- a free-standing (110) film of 6 cation layers cut from rutile (P42/mnm) SnO2, 2×1 cell, bare, doped with 2 In for Sn and 1 O vacancy per 43 Å² cell, dopants in the second cation layer: r²SCAN+rVV10 (remark: not checked against measurements) solution energy (taking up bixbyite In2O3 and giving off rutile SnO2) 1.122 eV per In, change in vacuum-level offset upon doping (face nearer the dopants minus far face) -0.03 eV
- vacuum-separated Hf0.5Zr0.5O2 (101) slab containing 6 cation planes and constructed from the tetragonal structure (space group P42/nmc), hkl in the 3.6 × 3.6 × 5.2 Å setting, alternating-plane Hf/Zr ordering, unpassivated, 2 In-substituted Hf sites and 1 O vacancy per 45 Å² cell, dopants in the second cation layer: r²SCAN on r²SCAN+rVV10 geometries (remark: not checked against measurements; the doped film is only metastable) In solution energy with bixbyite In2O3 as the In source and monoclinic HfO2 as the sink 0.093 eV per In, change in vacuum-level offset upon doping (face nearer the dopants minus far face) -0.96 eV
- a free-standing (001) film of 6 cation layers cut from monoclinic (P21/c) ZrO2, 2×1 cell, bare, doped with 2 In for Zr and 1 O vacancy per 54 Å² cell, dopants in the second cation layer: one-shot HSE06 on r²SCAN+rVV10 orbitals and geometries (remark: not checked against measurements) In solution energy with bixbyite In2O3 as the In source and monoclinic ZrO2 as the sink 0.559 eV per In